Simulation summary

ScRbO2 (space group P63/mmc), biaxially strained by -3% in the (0001) plane; PET-MAD-S 1.6 (machine-learned potential); energy relative to the unstrained cell 23.69 meV/atom; mean in-plane stress, positive in tension -9.110 GPa